Calculated properties

[RPBE-D3//r2SCAN+rVV10] CF₂ adsorbate on a dried a-SiO₂ slab with strained, exposed Si and 1.4 free OH groups/nm², coverage 0.69 per nm², reacted: its C on 1 O and 1 Si, inserted into a surface bond, and in the surface 1 Si-O bond opened (remark: the same calculation in r2SCAN+rVV10 missed its lab check; one small patch, and a learned potential made the glass; the surface is metastable, as it has a lower form; other products may be lower): reactive adsorption energy from the gas (negative if exothermic) = -2.46 eV
[RPBE-D3//r2SCAN+rVV10] HCOOH on clean Si(100)-p(2×2) with buckled dimers, coverage 0.85 per nm², reacted: split into CHO2 (on Si) and H (on Si), 1 O-H bond opened (remark: the same calculation in r2SCAN+rVV10 missed its lab check; other products may be lower): reactive adsorption energy from the gas (negative if exothermic) = -2.17 eV